Simulation summary

We ran r²SCAN+rVV10 on a fcc Al(100)/orthorhombic LaInO$_{3}$(100) junction and found that its smallest cross-interface atomic separation is 1.88 Å and its interface dipole is 1.56 eV.
When a fcc Ag(110)/monoclinic Ga$_{2}$O$_{3}$(100) junction is calculated with r²SCAN+rVV10, the smallest cross-interface atomic separation is 2.41 Å and the interface dipole is 0.0236 eV.